First-principles data

Crystal  Symmetry  Theory  Average electron effective mass [mₑ]
BaSr₂TaN₃  Amm2  r2SCAN  0.71